Simulation summary

* reaction Ru(C6H6)(tmm)* → Ru(cyclo[CCHCHCHCHCH])(tmm)* + H* on Ru(0001) precovered with 7.5 CO per nm², 1.59 nm² cell, tmm: trimethylenemethane: harmonic transition-state theory on rev-vdW-DF2 (remark: this method missed its lab check on clean surfaces' barriers; may be too fast, as any rise to the separated fragments isn't counted) log10(k_1/s⁻¹), forward step, T = 200 °C 4.5, log10(k_1/s⁻¹), forward step, T = 300 °C 6.0, log10(k_1/s⁻¹), forward step, T = 400 °C 7.0